According to r2SCAN+rVV10, a single Ru adatom on one layer of pseudomorphic Cu on Pt(111) (remark: the adatom is metastable, as it's lower once it enters or rearranges the surface; it's partly embedded in the top layer; functionals disagree on its spin; the added element's arrangement is assumed) has a ΔE for adatom–surface atom exchange of -0.676 eV.

At the PBEsol level, Zr at the Σ19 (116)[1-10] symmetric tilt grain boundary in bcc Mo (one solute atom per 0.61 nm²) (remark: the same calculation in r2SCAN missed its lab check) shows a solute binding energy at the most stable site relative to a substitutional site in bulk Mo, negative if bound of -1.41 eV.

At the ωB97M-V/SMD//B3LYP-D4 level, the intermediate in the aqueous cleavage of the Si-Si bond of SiF-Si at a corner of a ten-atom cage cut from silicon and capped with H, as on a (111) face (a cluster model of silicon) by water (helped by H3PO4) (3 further explicit waters, etchant at 1 mol/L, associative path; at this point: adduct) shows a bond order (Wiberg) of the Si–Si linkage to the departing fragment of 0.80, an IAO-derived charge of the silicon center of 0.75 e, an IAO charge on the leaving Si of 0.03 e and a Wiberg bond order of the new Si–O bond of 0.54.

At the r2SCAN ΔSCF level, a metal with a share of the trapped electrons at interstitial H (charge -1; with two electrons trapped on metals) in amorphous In-Ga-Zn oxide (In:Ga:Zn = 1:3:6) (remark: not checked against measurements; a learned potential made the glass; some sites may ionize in a larger cell; some sites include a lasting rearrangement of the glass; most sites are probably less stable than at charge +1) shows a Ga 2p binding energy shift scatter (1σ, 11 sites where the selected atom is Ga) of 0.20 eV.

According to HSE06, a substitutional Re impurity at the In site in InAl₇N₈ in Cm (ordered alloy) (remark: spin-orbit coupling matters here, and is left out; less sure for a partly filled d or f shell; the host's gap may be too narrow) has a (0/-) charge transition level above the VBM of 4.05 eV and a (0/-) charge transition level below the CBM of 0.49 eV.

At the PBE0-D3(BJ)/SMD//B3LYP-D4 level, the aqueous reaction H3PO4 + In(OH)2(OInCl2(H2O))(H2O) → P(O)(OH)2(OInCl2(H2O)) + In(OH)3(H2O) (undissociated molecules at 1 mol/L in pure water, no explicit solvent) (remark: checked against only a few measurements) shows a ΔG at 25 °C of 4.1 kJ/mol.

According to LAK on r2SCAN geometries, a Ga atom (bonded to 5 O; 3.37 Å from the defect) at interstitial H (charge -1; as a hydroxyl; nearest metals Ga at 2.5 Å, Ga at 2.6 Å, Ga at 3.1 Å, Ga at 3.1 Å and Ga at 3.2 Å) in Ga₂O₃ (amorphous) (remark: such values missed their lab check; a learned potential made the glass; metals trap two of the electrons; includes a lasting rearrangement of the glass) has a NQCC C_Q for Ga-71 of -9.2 MHz.

According to G0W0@ωB97X-D3(BJ)//ωB97X-D3(BJ), gaseous C4F10 (name: decafluorobutane) (remark: not checked against measurements) has a binding energy of occupied level 17 counted down from the HOMO, degenerate levels counted once of 26.0 eV, a binding energy of occupied level 18 counted down from the HOMO, degenerate levels counted once of 27.3 eV, a binding energy of occupied level 19 counted down from the HOMO, degenerate levels counted once of 39.3 eV and a binding energy of occupied level 21 counted down from the HOMO, degenerate levels counted once of 40.9 eV.

According to HSE06-D3(BJ)//r2SCAN+rVV10, the etch step (*Ge)(*GeF)2GeF + H2O(g) → (*Ge)(*GeF)GeF(OH) + *GeHF (H2O breaking the Ge-Ge chain bond) on fluorine-terminated germanium (110) with one Ge-F bond per top-layer atom (1.36 nm² supercell) (remark: its k-points omit Γ, so the gap may be too wide) has a calculated thin-slab energy gap before the reaction step, taking surface states into account of 2.43 eV, a position of the slab's highest filled level prior to reaction, with the vacuum level set to zero of -7.84 eV, a vacuum-aligned LUMO level of the starting slab of -5.41 eV and a calculated electronic band gap of the product-adsorbed thin slab, with surface states included of 2.36 eV.

According to B2GP-PLYP-D3(BJ)//ωB97X-D3(BJ), Cl atom loss from gaseous SbCl₃(thf) upon electron attachment to leave SbCl₂(thf)⁻ as weakly associated fragments (thf: tetrahydrofuran) (remark: not checked against measurements) has a thermodynamic energy threshold E_thr at 0 K of 1.62 eV.

At the transition-state theory on rev-vdW-DF2 with r2SCAN+rVV10's prefactor level, a single gallium adatom supported on monolayer SnS₂ in the 1T phase (remark: the same calculation in r2SCAN+rVV10 missed its lab check on barriers) shows a jump rate per path along the easiest diffusion direction at 25 °C of 8.1e+09 s⁻¹, a jump rate per path along the easiest diffusion direction at 100 °C of 2.3e+10 s⁻¹ and a jump rate per path along the easiest diffusion direction at 250 °C of 7.9e+10 s⁻¹.

According to r2SCAN, an O atom (bonded to 1 Ga and 2 Zn; 3.84 Å from the defect) at an O vacancy (charge +2; the missing O was bonded to 3 Ga; nearest metals Ga at 1.6 Å, Ga at 2.1 Å, Ga at 2.7 Å, Ga at 2.7 Å and In at 3.2 Å) in amorphous InGaZnO₄ generated with a cooling rate of 3 K/ps (remark: not checked against measurements; a learned potential made the glass; includes a lasting rearrangement of the glass; without the cell's charged background, about 0.2 eV higher per unit of positive charge; with the core hole its sign may differ) has an initial-state contribution to the O 1s binding energy shift from the average over O atoms in the defect-free film of -0.32 eV and an O 1s binding energy shift without final-state effects, relative to the same atom in the absence of the defect of -0.05 eV.

According to HISS, a Si3≡Si• dangling bond near the HfSiO₄/Si(001) interface (0.6 Å into the Si from interface 1, the upper (001) face of Si against HfSiO4, total charge 0, reaction: among the atoms of Si• + HCl, a step that breaks Cl-H and forms Si-H) (remark: one path at one site in one model; a more direct path may be much lower; not checked against measurements) has a forward reaction barrier of 0.23 eV.

According to r2SCAN ΔSCF, Si on Ga's site next to Zn on Ga's site in zinc-blende GaAs in F-43m (charge 0, atom: Si with 4 As at 2.37 to 2.40 Å, part of the defect) (remark: such values missed their lab check; one k-point can split like atoms by about 0.3 eV; the frozen core may make Si's shifts 10 to 20% too large) has a Si 2p core-level binding energy shift relative to substitutional Si on the Ga site in charge state +1 of -0.28 eV, an initial-state component of the Si 2p XPS chemical shift, referenced to silicon substituting for gallium in the +1 charge state of -0.28 eV and a core-hole screening contribution to the Si 2p binding-energy shift with respect to substitutional Si_Ga with charge +1 of 0.00 eV.

According to r2SCAN on r2SCAN+rVV10 geometries, a C atom (bonded to H, 2 C and Ru; one of 8 alike) of intact adsorbed RuCp2 on Si₀.₅Ge₀.₅(100)-p(2×2) (clean, asymmetric-dimer model) (θ = 0.82 nm⁻²) (remark: one random arrangement of the alloy; partly dissociated, with a bond stretched by over 18%) has a Bader charge on C in the ground state of -0.10 e and a spread of the C 1s initial-state shifts across like atoms (highest minus lowest) of 0.50 eV.

According to r2SCAN, an O atom (bonded to 2 In and 2 Ga; to 1 In and 2 Ga without the defect; 3.97 Å from the defect) at an O vacancy with one H 3.7 Å away (charge -1; as H on metal; the missing O was bonded to 2 In and 1 Ga; the metals nearest to the vacant site are In at 2.0 Å, In at 2.0 Å, In at 3.4 Å, In at 3.4 Å and In at 3.5 Å) in amorphous indium-gallium oxide (3:1 In:Ga) (remark: such values missed their lab check; a learned potential made the glass; metals trap two of the electrons, and in HSE06 such forms are almost never as stable as charge +1) has a NQCC C_Q for ¹⁷O of 2.29 MHz and a ηQ of 0.84.

At the optB88-vdW//rev-vdW-DF2 level, Si₂H₆(a) → SiH₃SiH₂(a) + H(a) on Si-terminated t-MoSi₂(112) predosed to a coverage of 16.9 F atoms/nm² (1.24 nm² surface supercell) (remark: the same calculation in rev-vdW-DF2 missed its lab check on clean surfaces' barriers; the surface itself rearranges; the layer has a lower arrangement that the search missed; the layer rearranges into a higher form than its reference, and a lower one may exist; may include a further rebuilding of the surface) shows a reaction barrier measured from the adsorbed reactant of 1.28 eV.

At the PBEsol level, interstitial Ge (Geᵢ) diffusion in cubic gallium monophosphide (path: the lowest for long-range travel, charge +2) (remark: a rival form or path lies close; not checked against measurements) shows a ΔVm (> 0 if the migration barrier rises under compression) of 1.9 Å^3, a dE_m/dε for in-plane biaxial strain, (001) plane (ε > 0 in tension, min. over orientations) of -14 meV/%, a maximum ∂Em/∂ε_biax over orientations, (001) plane, tensile strain positive of -5 meV/%, a lowest (signed) strain coefficient of the migration energy among orientations, under uniaxial tension along [110] of -52 meV/% and a maximum strain derivative of the migration barrier over orientations, uniaxial stress along [110] (tensile strain positive) of 38 meV/%.

At the r2SCAN level, tungsten monocarbide in P6̄m2 (WC-type crystal, kept under 2 GPa isotropic triaxial tension, [11̄00] shear on (0001), cell otherwise free to relax, stress and strain net of the hydrostatic preload) shows an effective elastic constant of the slowest sound wave at shear strain γ = 14% of 56.4 GPa.

At the r2SCAN+rVV10 level, Nb_5/TiO₂(110) (rutile, clean surface) (no reaction with the surface) (remark: this method missed its lab check; rests on an intact structure that is metastable against reacting with the surface; depends on the slab's thickness) shows an E(heaped or upright) − E(flat-lying) of -1.08 eV.

According to ωB97M-V with measured sublimation enthalpies and rev-vdW-DF2's formation energy of the solid, the reaction CoCp(CO)2(g) + 2 SiH3CH3(g) → CoSi2(s) + CpH(g) + 2 CO(g) + 3/2 H2(g) + 2 CH4(g) (remark: this method missed its lab check) has a ΔH_rxn(298 K) of -2.19 eV.

At the r2SCAN level, a substitutional Be impurity at the Bi site in Aurivillius-phase strontium bismuth tantalum oxide in Cmc2₁ shows a net atomic charge of Be from Bader analysis, defect charge state +3 of 1.76 e and a net atomic charge of Be from Bader analysis, defect charge state -1 of 1.76 e.

At the HSE06 level, a substitutional W impurity at the Zr site in hafnium zirconate in Cmmm (remark: a charge may not be stable; the carriers may be the host's own; a further charge may be stable) shows a lowest stable net charge of -3 e.

At the level of a mean-field microkinetic model on r2SCAN+rVV10//rev-vdW-DF2 (worse than guessing on published processes), thermal ALD of nickel on Ni(111) from Ni(1-dimethylamino-2-propoxide)2 with O₃ then H₂ as co-reactants (doses: 10 Pa for 2 s then 100 Pa for 10 s then 100 Pa for 10 s, with 5 s purges, dmap: 1-dimethylamino-2-propoxide) (remark: this model missed its lab check; the model has no sink for the precursor's carbon, so any that stays limits growth; self-limited growth) shows a net GPC (Ni, 200 °C) of 2.0 atoms/nm², a net GPC (Ni, 300 °C) of 2.2 atoms/nm² and a net GPC (Ni, 400 °C) of 2.4 atoms/nm².